First-principles data

| compound | space group | system | theory | result | expt. |
|---|---|---|---|---|---|
| monoclinic FeTlTe₂ | P2₁/c | - | r²SCAN+rVV10 | mean atomic volume 31.5 Å³/atom | - |
| rhombohedral Re₃C | R3̄m | - | r²SCAN | mean atomic volume 12.4 Å³/atom | - |
| zincite (ZnO) | - | no spin | r²SCAN+rVV10 | crystal density 5.77 g/cm³; cohesive energy of the solid 3.93 eV per atom | ZnO (P63mc): density 5.606 g/cm³ (bulk), cohesive energy 3.78 eV per atom (printed per chemical bond, four bonds per atom pair) |
| Fe3AlF12 | C2 | - | r²SCAN+U | crystal density 2.66 g/cm³; energy relative to the most stable decomposition products 35 meV per atom | - |